the reaction cyclo[C(C(CH2)2)CCHC(CH3)CHCH]* + O* → cyclo[C(C(CH)(CH2))CCHC(CH3)CHCH]* + OH* on Ru(10-15)
functional: rev-vdW-DF2
breaking C-H bond distance at the TS: 1.39 Å
TS H···O distance (bond formation): 1.25 Å
abs(ν_imag) at the TS, rigid slab: 1543 cm⁻¹
net adsorbate charge at the transition state from Bader analysis: -1.78 e
zero-point energy correction to the forward activation energy: -0.16 eV

dissociation of adsorbed CH2NH into adsorbed CHNH and H on Mo(321)
functional: rev-vdW-DF2
breaking C-H bond distance at the TS: 1.66 Å
abs(ν_imag) at the TS, rigid slab: 906 cm⁻¹
net adsorbate charge at the transition state from Bader analysis: -1.02 e
zero-point energy correction to the forward activation energy: -0.13 eV

dissociation of adsorbed CH2CHCH into adsorbed CH2CHC and H on Rh(111)
functional: rev-vdW-DF2
breaking C-H bond distance at the TS: 1.57 Å
abs(ν_imag) at the TS, rigid slab: 770 cm⁻¹
net adsorbate charge at the transition state from Bader analysis: -0.32 e
zero-point energy correction to the forward activation energy: -0.14 eV